## alpha-quartz SiO2 (P3221), As on Si's site next to Mg on Si's site, charge 0, spin 1/2, about C1 symmetry, nucleus: Mg with 4 O at 1.81 to 1.92 Å, part of the defect, 1.9 Å from the atom with the most spin
PBEsol on HSE06 geometries results
remark: HSE06, which gave the structure, may spread the hole too far; the isotropic part lacks core polarization
isotropic hyperfine constant a(²⁵Mg): 3.31 MHz
axial component b of the ²⁵Mg hyperfine tensor (A∥ = A_iso + 2b): 0.18 MHz

## MgO (Fm-3m), interstitial H next to interstitial H, charge +1, spin 1/2, about D2h symmetry, nucleus: Mg with 2 H at 1.91 Å and 4 O at 1.95 to 2.07 Å, 2.51 Å from the atom with the most spin, mean of 2 alike
DD-PBE0 on HSE06 geometries results
remark: this charge is never the stable one; the isotropic part lacks core polarization
isotropic hyperfine constant a(²⁵Mg): -18.4 MHz
axial component b of the ²⁵Mg hyperfine tensor (A∥ = A_iso + 2b): -1.79 MHz